Crystal & Space group & Case & Method & Remark & Result \\
\hline
Al7Lu2Mg & No. 115 & - & r²SCAN & doubtful & density of states within about 0.2 eV of the Fermi level 0.342 states/eV per atom \\
LaRu & Pm-3m & on the lattice of YRu & r²SCAN & - & density of states within about 0.2 eV of the Fermi level 0.660 states/eV per atom; mean Fermi velocity 6.313 10⁵ m/s; Drude plasma energy (mean over directions) 6.266 eV; resistivity times mean free path, ρλ (mean over directions) 8.590 10⁻¹⁶ Ω m² \\
Sn4GePb3 & Pmm2 & - & GGA-PBEsol & - & density of states within about 0.2 eV of the Fermi level 0.217 states/eV per atom; shear modulus (Hill average) 15.77 GPa; Young's modulus (Hill average) 41.56 GPa; Poisson's ratio (Hill average) 0.318; longitudinal speed of sound in a polycrystal 2.941 km/s; transverse speed of sound in a polycrystal 1.520 km/s \\
Nb2W2Ta & No. 139 & - & HSE06 & - & density of states within about 0.2 eV of the Fermi level 0.794 states/eV per atom \\
1T-TiSe2 & - & - & r²SCAN & - & density of states within about 0.2 eV of the Fermi level 0.232 states/eV per atom; mean Fermi velocity 3.264 10⁵ m/s \\
PdIrTi4 & No. 123 & - & mBEEF & - & density of states within about 0.2 eV of the Fermi level 0.551 states/eV per atom \\
Zn2AuMg3 & No. 123 & - & r²SCAN & - & density of states within about 0.2 eV of the Fermi level 0.269 states/eV per atom; Drude plasma energy (mean over directions) 8.130 eV; Drude plasma energy (in the basal plane) 8.313 eV; Drude plasma energy (along c) 7.750 eV; resistivity times mean free path, ρλ (mean over directions) 9.516 10⁻¹⁶ Ω m²; resistivity times mean free path, ρλ (in the basal plane) 9.157 10⁻¹⁶ Ω m² \\
AlCuY & No. 189 & - & LAK & - & density of states within about 0.2 eV of the Fermi level 0.492 states/eV per atom \\
rhombohedral Bi & R-3m & +1.6% biaxial strain in the (11-20) plane, other dimensions held & mBEEF & - & density of states within about 0.2 eV of the Fermi level 0.088 states/eV per atom; energy relative to the unstrained cell 3.247 meV/atom; mean in-plane stress, positive in tension 1.189 GPa \\
FeVNb & No. 74 & keeping the NbMnFe lattice & rMS-RPBEl & - & density of states within about 0.2 eV of the Fermi level 1.117 states/eV per atom \\
NbZrCGe & No. 164 & - & SG4 & - & density of states within about 0.2 eV of the Fermi level 0.365 states/eV per atom \\
Cu2Ni & No. 164 & uniaxial strain ∥ [11-20]: +0.75% & HSE06 & - & density of states within about 0.2 eV of the Fermi level 0.389 states/eV per atom; mean Fermi velocity 7.141 10⁵ m/s; energy relative to the unstrained cell -0.103 meV/atom; uniaxial stress, positive in tension 0.833 GPa \\
Al2InP2Sb & No. 156 & (0001)-plane biaxial strain: +3.6%, cell clamped out of plane & vdW-DF2 & - & density of states within about 0.2 eV of the Fermi level 0.093 states/eV per atom; energy relative to the unstrained cell 23.18 meV/atom; mean in-plane stress, positive in tension 3.542 GPa \\
Ta3In & P4/mmm & -2.4% biaxial strain in the (100) plane & HISS+SOC & - & density of states within about 0.2 eV of the Fermi level 0.476 states/eV per atom; mean Fermi velocity 3.999 10⁵ m/s; energy relative to the unstrained cell 16.72 meV/atom; mean in-plane stress, positive in tension -5.963 GPa \\
AgPdLu2 & No. 123 & uniaxial strain ∥ [110]: +1% & LDA & doubtful & density of states within about 0.2 eV of the Fermi level 0.580 states/eV per atom; mean Fermi velocity 6.460 10⁵ m/s \\
YAu2Al & Fm-3m & on the lattice of YAu2In & GGA-PBEsol & - & density of states within about 0.2 eV of the Fermi level 0.442 states/eV per atom; mean Fermi velocity 7.846 10⁵ m/s \\
Ca2CuIn & P4/mmm & on the lattice of Ca2AgIn & rev-vdW-DF2 & - & density of states within about 0.2 eV of the Fermi level 0.712 states/eV per atom \\
In2Pt & No. 225 & shear strain of +1.5% between the [110] and [001] directions & N12 & - & density of states within about 0.2 eV of the Fermi level 0.381 states/eV per atom; mean Fermi velocity 11.32 10⁵ m/s; energy relative to the unstrained cell 0.574 meV/atom; shear stress 0.492 GPa \\
Ni4PdSc & No. 216 & +3% strain along the [110] axis, no transverse cell relaxation & LDA & - & density of states within about 0.2 eV of the Fermi level 1.222 states/eV per atom; energy relative to the unstrained cell 11.03 meV/atom; uniaxial stress, positive in tension 9.345 GPa \\
Ni2Te & No. 63 & +1% equibiaxial strain in (010) & r²SCAN & - & density of states within about 0.2 eV of the Fermi level 1.069 states/eV per atom \\
ordered Zr2BSn0.5Ge0.5 & No. 187 & - & r²SCAN-L & - & density of states within about 0.2 eV of the Fermi level 0.312 states/eV per atom \\
SnCuNb4 & No. 97 & - & SCAN+rVV10 & - & density of states within about 0.2 eV of the Fermi level 0.740 states/eV per atom \\
NbTa2W3 & P2/m & - & AM05 & - & density of states within about 0.2 eV of the Fermi level 0.758 states/eV per atom \\
rutile VO2 & - & P = 4.5 GPa & AM05 & - & density of states within about 0.2 eV of the Fermi level 0.525 states/eV per atom; spin polarisation near the Fermi level 70.57 %; largest spin moment on one atom 0.985 μB \\